{"compound": "amorphous oxide with a metal composition of In:Ga:Zn = 1:3:2", "system": "O atom (neighbours Zn at 1.95 Å (which has 4 O), Zn at 2.02 Å (3 O), In at 2.08 Å (6 O), Zn at 2.09 Å (5 O); 2.64 Å from the defect) at an O vacancy holding two H (charge 0; as two H on metals; the missing O was bonded to 1 Ga and 3 Zn; nearest metals Ga at 1.8 Å, Zn at 2.0 Å, Zn at 2.2 Å, Zn at 2.2 Å and Ga at 3.0 Å)", "method": "HSE06 on r2SCAN geometries", "remark": "such values missed their lab check; a learned potential made the glass", "¹⁷O quadrupolar coupling constant C_Q [MHz]": 2.78, "quadrupole asymmetry parameter η": 0.74}
{"compound": "WC (tungsten monocarbide)", "space_group": "P-6m2, No. 187", "system": "solute Mo atoms, chemical potentials bounded by the elemental phases or spontaneous vacancy formation, competing compounds not considered", "method": "r2SCAN", "remark": "this method missed its lab check", "Q (V_W mechanism, equilibrium, W-rich, from the most stable site) [eV]": 10.43, "Q (V_W mechanism, equilibrium, C-rich, from the most stable site) [eV]": 9.97}
{"compound": "unsupported (001) nanosheet comprising 6 cationic layers of antipolar Pbca-ZrO2", "system": "indices for (a, b, c) = (10.1, 5.3, 5.1) Å, 2 H2O(ads) per 53 Å² on each side", "method": "one-shot HSE06 on r2SCAN+rVV10 orbitals and geometries", "remark": "not checked against measurements; sensitive to the arrangement of H; the k-mesh can miss a band edge", "ionization energy averaged over both surfaces [eV]": 7.19, "electron affinity χ (two-surface average) [eV]": 1.52, "theoretical bandgap (counting any surface states) [eV]": 5.67}
{"compound": "hydroxylated alpha-Al2O3 (0001) carrying 15.3 × 10¹⁴ bridging OH/cm²", "system": "band of the O-H stretch of hydrogen-bonded OH bonded to two Al (one mode per cell) at the reacting site before the step O-H* + SiMe3(NMe2) → O-SiMe3* + HNMe2, slab model with a cell area of 1.4 nm²", "method": "PBEsol", "remark": "such values missed their lab check in r2SCAN+rVV10", "wave number (harmonic) [cm^-1]": 3403}
{"compound": "SiO2(101) (α-cristobalite, 4.9 Si–CH3 nm⁻²)", "system": "surface O atom (bonded to 2 Si; 1.7 Å below the surface's top heavy atom; one of 4 alike)", "method": "r2SCAN ΔSCF on r2SCAN+rVV10 geometries", "remark": "its lab check passed, but had no case like this", "O 1s core-electron binding energy (CEBE) relative to vacuum after calibration to a single measured line [eV]": 536.93, "ΔEB(O 1s) relative to the substrate line [eV]": 0.11, "O 1s core-level shift excluding final-state screening, relative to the same line of the substrate [eV]": -0.03, "O 1s core-level shift from the substrate line (final-state part only) [eV]": 0.14}
{"compound": "wurtzite ZnO", "space_group": "P63mc", "system": "Si on Zn's site next to a vacancy of Zn, charge 0, atom: Si with 4 O at 1.62 to 1.68 Å, part of the defect", "method": "r2SCAN", "ground-state Bader charge of Si [e]": 3.19}
{"compound": "monoclinic hafnium(IV) oxide", "space_group": "P2_1/c, No. 14", "system": "complex of substitutional Sn on the Hf site and an O vacancy, O site surrounded by 3 Hf atoms averaging 2.08 Å away, m_tot(q = -1) = 1 μB, m_tot(q = -2) = 0 μB", "method": "HSE06", "remark": "such values missed their lab check", "structural relaxation energy of the q = -1 state from the atomic positions of the q = -2 state [eV]": 0.77, "S (q = -1, from the q = -2 geometry)": 19, "effective vibrational quantum ħΩ at charge -1 along the generalized coordinate Q between charge states -1 and -2 [meV]": 30, "structural relaxation energy of the q = -2 state from the atomic positions of the q = -1 state [eV]": 0.71, "S (q = -2, from the q = -1 geometry)": 18, "effective vibrational quantum ħΩ at charge -2 along the generalized coordinate Q between charge states -1 and -2 [meV]": 28}
{"compound": "a-InGaO (In:Ga = 3:1)", "system": "In atom (bonded to 5 O and 1 H; to 6 O without the defect; 2.25 Å from the defect) at an O vacancy holding one H (charge -1; as H on metal; the missing O was bonded to 3 In and 1 Ga; nearest metals Ga at 1.6 Å, In at 2.3 Å, In at 2.6 Å, In at 3.0 Å and In at 3.6 Å)", "method": "r2SCAN", "remark": "such values missed their lab check, which had only other elements; a learned potential made the glass; it may ionize in a larger cell; metals trap two of the electrons, and in HSE06 such forms are almost never as stable as charge +1", "C_Q (e²qQ/h) of ¹¹⁵In [MHz]": -291, "quadrupole asymmetry parameter η": 0.60}
{"compound": "fluorite-type CoSi2", "space_group": "Fm-3m", "system": "Mo on Co's site next to a vacancy of Co, in the lowest form on its migration path", "method": "PBEsol", "remark": "not checked against measurements", "Ω_rel [Å^3]": 5.1}
{"compound": "thermal ALD of Al3Sc on Al/Sc-terminated Al3Sc(111) from ScCp2Cl, then AlH3(N(CH3)3)", "system": "doses: 10 Pa for 2 s then 100 Pa for 10 s, with 5 s purges", "method": "a mean-field microkinetic model on optB88-vdW//rev-vdW-DF2 (worse than guessing on published processes)", "remark": "this model missed its lab check; the model has no sink for the precursor's carbon, so any that stays limits growth; some by-products' volatility is assumed; saturation is unsure, as dense layers rebuild the surface; the cycles deposit an excess of the co-reactant's metal, with solid Al4C3 favoured; the co-reactant alone keeps depositing its own metal", "net GPC (Al, 200 °C) [atoms/nm²]": 1.8e+06, "net GPC (Sc, 200 °C) [atoms/nm²]": 0.00}
{"compound": "freestanding Hf0.5Zr0.5O2 membrane with (111) faces and 5 cation layers, derived from the polar oIII polymorph (Pca2_1)", "system": "alternating hafnium and zirconium planes, polar direction c, 1 by 2 cell of area 91 Å² in which the positive face gains 3 OH⁻ and the negative face gains 3 H⁺", "method": "r2SCAN+rVV10", "remark": "not checked against measurements", "⟨d(M–OH)⟩ for μ_2-OH on the P− face [angstrom]": 2.22, "average Bader charge of OH coordinated to 2 cations on the negatively polarized surface [e]": -0.71}
{"compound": "Si at the Σ17 (410)[001] symmetric tilt grain boundary in fcc Cu", "system": "GB solute coverage = 1.26 atoms nm⁻²", "method": "r2SCAN", "remark": "this method missed its lab check", "impurity segregation energy at its preferred segregation site, relative to its preferred site in bulk copper (negative if bound) [eV]": -0.33}